DFT results

Crystal	System	Method	Remark	Result
amorphous SiO2 with 4.1 OH per nm²	reaction Mo(cht)(CO)3 → Mo(cht)(CO)2* + CO (Mo(cht)(CO)3 = tricarbonyl(cycloheptatriene)molybdenum) at a full inhibitor layer of acetic acid (bound by AcOH + OH* → C2H3O2* + H2O; 3.4 per nm²), 1.45 nm² cell	ωB97M-V//r2SCAN+rVV10	not checked against measurements; a spectator ligand has slipped on or left its metal; one patch of a glass that a learned potential made; the separated products may be too high; the slab has a lower form	ΔEr for non-interacting reactants going to non-interacting products 1.52 eV
Cl-passivated Si(100)-2×1 with each dimer atom bonded to one Cl	reaction HfCl4 → HfCl4 (which only trades Cl with the surface, and is left with no bond to it), in-plane cell area 1.18 nm²	rev-vdW-DF2//r2SCAN+rVV10	not checked against measurements; a product has no bond to the surface, and might desorb	reaction energy to the adsorbed products, relative to the separated reactants -0.28 eV
the reaction Ru(chd)* + O* → Ru* + cyclo[CH(O)CH2CH2CHCHCH]* on Ru(0001)	chd: 1,3-cyclohexadiene	optB88-vdW//rev-vdW-DF2	this method puts whole depositions too far uphill	ΔE_rxn (species adsorbed separately) 0.76 eV
clean W(110) surface	reaction HfCl4 → HfCl3* + Cl* at a full inhibitor layer of 2,2,6,6-tetramethyl-3,5-heptanedione (enol) (bound by Hthd → C11H19O2* + ½ H2; 1.3 per nm²), in-plane cell area 1.48 nm²	optB88-vdW//r2SCAN+rVV10	not checked against measurements	reaction energy to the adsorbed products, relative to the separated reactants -1.08 eV
a-Si3N4 with an areal density of 4.3 per nm² for NH2 and 4.3 per nm² for NH	reaction CH3O3S* + H* → MeSO3H at a full inhibitor layer of methanesulfonic acid (bound by MeSO3H + NH2* → CH3SO3* + NH3; 3.4 per nm²), in-plane cell area 1.16 nm²	optB88-vdW//r2SCAN+rVV10	r2SCAN+rVV10 missed its lab check on layers' densities and losses; its edge-sharing tetrahedra may be unusually reactive; one patch of a glass that a learned potential made; the slab has a lower form	energy of reaction to the adsorbed products 2.98 eV; ΔEr (gaseous product desorbed) 4.24 eV; product desorption energy 1.26 eV
amorphous SiC:H with a hydrogen content of 42 at.% (simulation cell Si40C44H60)	reaction Si-H + H2O → Si-OH + H2 of one molecule with one Si-H bond, one bond (1.48 Å) selected as representative, nearest neighbors of the attacked Si: H 1.48 Å, C 1.92 Å, C 1.93 Å, C 2.03 Å, leaving H bonded to 1 Si	r2SCAN on r2SCAN+rVV10 geometries	the same calculation in r2SCAN+rVV10 missed its lab check on reaction energies; the glass is a bond-switching model	final-state energy relative to the free reactant molecule and pristine glass (by-product in the gas phase, negative if exoergic) -0.58 eV
reaction Ta((CH3)3CN)N* → Ta((CH3)3CN)* + N* on N-terminated ε-TaN(10-11)	-	RPBE//rev-vdW-DF2	this method puts whole depositions too far uphill	ΔE_rxn (species adsorbed separately) 0.95 eV
SiClCH3* fragmentation step giving CH3* + SiCl* on an Ni(111) slab	-	r2SCAN+rVV10//rev-vdW-DF2	not checked against measurements	ΔE_rxn (species adsorbed separately) 0.15 eV
m-HfO2(-111) (clean)	reaction Hf(NMe2)3* → Hf(NMe2)2* + NMe2* (further dissociation; following Hf(NMe2)4 → Hf(NMe2)3* + NMe2*; the grafted Hf is bonded to three O of the surface), in-plane supercell area 1.31 nm²	HSE06-D3(BJ)//r2SCAN+rVV10	not checked against measurements	reaction energy (ΔE_rxn) 1.35 eV
the reaction MoH(cyclo[CCHCHCHCH])(CO)3* → MoH(CO)3* + cyclo[CCHCHCHCH]* on Mo(110)	-	rev-vdW-DF2	this method puts whole depositions too far uphill	ΔE_rxn (species adsorbed separately) -0.47 eV
scission of chemisorbed CH3NC(CH3)NCH into adsorbed CH3NC(CH3)N and adsorbed CH on CsCl-type RuSi(110) with Ru/Si termination	-	optB88-vdW//rev-vdW-DF2	not checked against measurements	ΔE_rxn (species adsorbed separately) 0.11 eV
BPSG dielectric containing three boron and two phosphorus atoms per 14 silicon atoms (represented by Si28B6P4O75)	reaction P-O + H2 → P-H + H-O of one molecule with one P-O bond, for cleavage of one typical 1.57 Å bond between the P under attack (bound to 4 O) and the departing O (bound to 1 P and 1 Si, bond angle 128°)	r2SCAN+rVV10	this method missed its lab check on reaction energies; the glass is a bond-switching model	reaction energy relative to the gas-phase molecule and the pristine glass (negative = exothermic) 0.50 eV